DFT results

According to DFT-PBE, LaYAl2O6 [P4/mmm] has a formation energy referenced to the Pm-3m phases of LaAlO3 and YAlO3 of 4.084 meV per atom.

According to DFT-PBE, LaY3Al4O12 [Im-3m] (remark: doubtful: it includes the strain energy of another functional's geometry) has a formation energy referenced to the Pm-3m phases of LaAlO3 and YAlO3 of 2.959 meV per atom.